Computed values

r2SCAN, harmonic gives NaLaSe2 (R-3m) (element: Na) a single-axis r.m.s. atomic displacement √⟨u²⟩ of Na at T = 298 K (r2SCAN meta-GGA) of 0.155 Å.